Relaxed structures from a DFT study of Al(N(CH3)2)3 adsorbed on Al/Sc-terminated Al3Sc(111) precovered with 2.5 (Cp) per nm²

They can include metastable forms and reference structures, such as a clean host or a free molecule. Learned potentials proposed many of the starting structures, and made any amorphous part.

A slab (Al85C31H43N3Sc28), relaxed in rev-vdW-DF2 with the first 56 atoms held:
190
Lattice="15.3199 0 0 -7.66 13.2674 0 0 0 32.5" pbc="T T F"
Sc 0 0 6
Al 7.66 0 6
Al 2.736 0.948 6
Al 10.396 0.948 6
Sc 5.471 1.895 6
Al 13.131 1.895 6
Al 0.547 2.843 6
Al 8.207 2.843 6
Al 3.283 3.791 6
Sc 10.943 3.791 6
Al -1.641 4.738 6
Al 6.019 4.738 6
Sc 1.094 5.686 6
Al 8.754 5.686 6
Al -3.83 6.634 6
Al 3.83 6.634 6
Al -1.094 7.581 6
Sc 6.566 7.581 6
Al 1.641 8.529 6
Al 9.301 8.529 6
Sc -3.283 9.477 6
Al 4.377 9.477 6
Al -0.547 10.424 6
Al 7.113 10.424 6
Al -5.471 11.372 6
Sc 2.189 11.372 6
Al -2.736 12.32 6
Al 4.924 12.32 6
Al 6.019 0.316 8.364
Al 13.678 0.316 8.364
Al 1.094 1.264 8.364
Sc 8.754 1.264 8.364
Al 3.83 2.211 8.364
Al 11.49 2.211 8.364
Sc -1.094 3.159 8.364
Al 6.566 3.159 8.364
Al 1.641 4.107 8.364
Al 9.301 4.107 8.364
Sc 4.377 5.054 8.364
Al 12.037 5.054 8.364
Al -0.547 6.002 8.364
Al 7.113 6.002 8.364
Al 2.189 6.95 8.364
Sc 9.848 6.95 8.364
Al -2.736 7.897 8.364
Al 4.924 7.897 8.364
Sc 0 8.845 8.364
Al 7.66 8.845 8.364
Al -4.924 9.793 8.364
Al 2.736 9.793 8.364
Al -2.189 10.74 8.364
Sc 5.471 10.74 8.364
Al 0.547 11.688 8.364
Al 8.207 11.688 8.364
Sc -4.377 12.636 8.364
Al 3.283 12.636 8.364
Sc 12.043 0.632 10.703
Sc 2.188 2.541 10.705
Al -0.023 4.399 10.745
Sc 7.663 4.425 10.718
Sc -2.185 6.317 10.719
Al 8.246 7.257 10.747
Sc 3.278 8.214 10.736
Sc 8.753 10.105 10.722
Sc -1.099 12.014 10.7
Al 4.385 0.662 10.797
Al -0.537 1.572 10.808
Al 7.112 1.587 10.816
Al 9.87 2.532 10.815
Al 4.932 3.471 10.831
Al 12.567 3.489 10.794
Al 2.782 5.371 10.762
Al 10.399 5.364 10.817
Al 5.446 6.298 10.756
Al 0.524 7.311 10.756
Al -4.367 8.234 10.796
Al -1.663 9.163 10.818
Al 6.004 9.205 10.755
Al 1.095 10.118 10.828
Al -3.829 11.049 10.802
Al 3.814 11.055 10.809
Al 6.577 12.012 10.822
Al 1.657 12.936 10.813
Al -6.037 12.97 10.784
Al 13.154 1.973 13.033
Sc 1.098 5.699 13.043
Al 11.424 6.697 13.041
Sc 6.556 7.59 13.045
Al -5.474 11.479 13.033
Al -2.797 12.364 13.046
Al 7.727 0.017 13.076
Al 2.762 0.922 13.059
Al 10.36 0.943 13.125
Al 8.273 2.796 13.056
Al 0.54 2.929 13.133
Al -1.552 4.725 13.129
Al 1.56 8.461 13.123
Al 9.238 8.462 13.132
Al 4.469 9.47 13.132
Al -0.57 10.373 13.083
Al 4.927 12.259 13.064
Al 3.264 3.875 13.166
Al 5.982 4.832 13.151
Al 8.721 5.754 13.156
Al -1.069 7.582 13.207
Al 7.076 10.396 13.182
Al 3.828 6.637 13.292
Sc 15.293 0.043 13.623
Sc 5.497 1.926 13.611
Sc 10.964 3.841 13.628
Sc -3.349 9.525 13.627
Sc 2.188 11.306 13.649
H 3.025 8.886 15.724
C -4.745 9.94 15.713
C 2.645 9.907 15.735
H -5.802 10.199 15.696
C 5.668 0.76 15.848
C 0.713 1.061 15.821
C -0.695 1.233 15.766
H 7.809 1.367 15.818
C 6.763 1.658 15.79
H -1.209 2.186 15.786
C 6.25 2.984 15.794
H 6.835 3.901 15.842
C 12.27 4.018 15.798
C 10.078 4.713 15.846
C 11.426 5.156 15.751
H -3.542 6.182 15.774
C -4.232 8.623 15.833
H 0.44 9.589 15.818
C 1.276 10.285 15.8
C -3.649 10.842 15.785
H -3.718 11.925 15.804
C 6.361 13.219 15.818
C 4.473 1.527 15.899
H 1.44 1.868 15.878
C 4.831 2.899 15.867
C 11.446 2.865 15.909
C 10.095 3.299 15.946
H -1.965 4.055 15.853
H 9.198 5.349 15.929
H 10.474 7.731 15.906
C -2.462 10.082 15.931
C 3.428 11.085 15.86
H 4.512 11.102 15.928
C 1.215 11.695 15.949
C 7.396 12.249 15.917
C -6.683 12.937 15.923
H -1.914 12.947 15.935
H 5.293 13.028 15.874
H 3.469 1.132 16.021
H 11.792 1.843 16.037
H 4.15 3.742 15.962
C -2.82 8.707 15.96
H 7.257 11.177 16.047
C 2.547 12.19 15.987
H 9.23 2.666 16.105
H -2.134 7.879 16.129
H -1.465 10.486 16.082
H 0.313 12.285 16.089
H -5.708 12.483 16.066
H 2.831 13.226 16.156
H 8.35 7.316 17.606
H 9.885 6.7 18.276
H 8.844 9.648 18.402
C 8.831 6.934 18.534
H 8.333 5.989 18.801
H -4.905 9.031 18.969
C 9.354 9.164 19.262
N 8.736 7.897 19.613
H 9.324 9.865 20.108
H 6.833 10.094 20.473
H 9.695 5.278 20.819
H 8.448 4.002 20.889
Al 7.967 7.546 21.193
C 8.897 4.852 21.444
C 6.717 10.095 21.566
N 7.909 5.86 21.782
H 5.638 10.225 21.788
H 7.238 10.99 21.962
N 7.235 8.869 22.146
H 6.34 4.481 22.165
H 9.372 4.429 22.352
C 6.864 5.335 22.641
H 6.111 6.106 22.861
H 7.267 4.968 23.607
C 7.071 8.834 23.588
H 6.004 8.887 23.884
H 7.493 7.91 24.008
H 7.584 9.689 24.073

A slab (Al84C25H25Sc28), relaxed in rev-vdW-DF2 with the first 56 atoms held:
162
Lattice="15.3199 0 0 -7.66 13.2674 0 0 0 27.5" pbc="T T F"
Sc 0 0 6
Al 7.66 0 6
Al 2.736 0.948 6
Al 10.396 0.948 6
Sc 5.471 1.895 6
Al 13.131 1.895 6
Al 0.547 2.843 6
Al 8.207 2.843 6
Al 3.283 3.791 6
Sc 10.943 3.791 6
Al -1.641 4.738 6
Al 6.019 4.738 6
Sc 1.094 5.686 6
Al 8.754 5.686 6
Al -3.83 6.634 6
Al 3.83 6.634 6
Al -1.094 7.581 6
Sc 6.566 7.581 6
Al 1.641 8.529 6
Al 9.301 8.529 6
Sc -3.283 9.477 6
Al 4.377 9.477 6
Al -0.547 10.424 6
Al 7.113 10.424 6
Al -5.471 11.372 6
Sc 2.189 11.372 6
Al -2.736 12.32 6
Al 4.924 12.32 6
Al 6.019 0.316 8.364
Al 13.678 0.316 8.364
Al 1.094 1.264 8.364
Sc 8.754 1.264 8.364
Al 3.83 2.211 8.364
Al 11.49 2.211 8.364
Sc -1.094 3.159 8.364
Al 6.566 3.159 8.364
Al 1.641 4.107 8.364
Al 9.301 4.107 8.364
Sc 4.377 5.054 8.364
Al 12.037 5.054 8.364
Al -0.547 6.002 8.364
Al 7.113 6.002 8.364
Al 2.189 6.95 8.364
Sc 9.848 6.95 8.364
Al -2.736 7.897 8.364
Al 4.924 7.897 8.364
Sc 0 8.845 8.364
Al 7.66 8.845 8.364
Al -4.924 9.793 8.364
Al 2.736 9.793 8.364
Al -2.189 10.74 8.364
Sc 5.471 10.74 8.364
Al 0.547 11.688 8.364
Al 8.207 11.688 8.364
Sc -4.377 12.636 8.364
Al 3.283 12.636 8.364
Sc 12.043 0.635 10.719
Al -0.553 1.616 10.746
Sc 2.192 2.531 10.72
Sc 7.656 4.417 10.699
Sc -2.184 6.324 10.722
Sc 3.282 8.223 10.703
Al -1.603 9.158 10.744
Sc 8.761 10.108 10.734
Sc -1.1 12 10.709
Al 4.383 0.642 10.833
Al 7.089 1.575 10.795
Al 9.86 2.536 10.806
Al 4.925 3.471 10.817
Al 12.567 3.476 10.797
Al 0.011 4.429 10.822
Al 2.727 5.39 10.813
Al 10.412 5.353 10.816
Al 5.478 6.341 10.82
Al 0.55 7.244 10.791
Al 8.204 7.265 10.823
Al -4.398 8.176 10.757
Al 6.037 9.147 10.804
Al 1.099 10.124 10.809
Al -3.847 11.097 10.761
Al 3.823 11.065 10.816
Al 6.54 11.973 10.754
Al -5.98 12.943 10.757
Al 1.642 12.927 10.783
Al 10.314 0.904 13.03
Al 8.207 2.781 13.043
Al -1.656 4.657 13.039
Al 1.566 8.518 13.026
Sc -3.287 9.481 13.043
Sc -7.652 13.262 13.043
Al 7.682 0.04 13.06
Al 2.683 0.879 13.15
Al 13.23 1.878 13.132
Al 3.301 3.882 13.06
Al 5.975 4.797 13.074
Al 8.819 5.698 13.076
Al 3.859 6.622 13.127
Al -1.12 7.675 13.125
Al 9.412 8.502 13.113
Al 4.443 9.512 13.058
Al -0.61 10.385 13.14
Al 7.083 10.515 13.127
Al 0.513 2.787 13.158
Al -3.837 6.661 13.207
Al -2.796 12.269 13.167
Al 4.982 12.312 13.169
Al -5.463 11.378 13.292
Sc 5.441 1.908 13.61
Sc 10.941 3.719 13.636
Sc 1.042 5.689 13.627
Sc 6.635 7.623 13.648
Sc 2.178 11.338 13.61
H 11.621 1.289 15.725
C 11.295 2.327 15.738
C -0.351 5.487 15.743
C 7.646 8.705 15.728
H 8.352 9.535 15.712
H 3.075 2.034 15.85
C 4.161 2 15.797
H 9.065 2.177 15.808
C 6.37 2.638 15.845
C 9.956 2.797 15.793
C 5.037 3.119 15.796
H 4.752 4.167 15.827
C 0.672 4.504 15.848
H -1.422 5.318 15.754
C 0.259 6.765 15.789
H 8.998 6.937 15.806
C 7.983 7.326 15.791
H -0.287 7.705 15.838
H 0.951 9.242 15.793
H 3.628 9.453 15.843
C 1.516 10.164 15.762
C 2.929 10.282 15.792
C 0.961 11.469 15.825
C 4.96 0.824 15.859
C 6.322 1.219 15.889
H 7.259 3.256 15.932
H 0.524 3.429 15.931
H 13.236 3.391 15.932
C 12.154 3.451 15.855
C 9.988 4.207 15.929
C 1.662 6.58 15.908
C 6.782 6.587 15.947
C 6.236 8.817 15.858
H 5.694 9.755 15.929
H -0.1 11.694 15.9
C 3.252 11.664 15.888
C 2.036 12.393 15.912
H 7.174 0.557 16.009
C 11.349 4.615 15.967
C 1.913 5.183 15.952
H 2.401 7.366 16.04
C 5.701 7.509 15.99
H 4.251 12.079 16.008
H -3.076 13.075 15.953
H 9.603 0.196 16.058
H 2.877 4.715 16.117
H 9.124 4.849 16.069
H 6.705 5.512 16.09
H 11.7 5.632 16.131
H 4.659 7.251 16.163
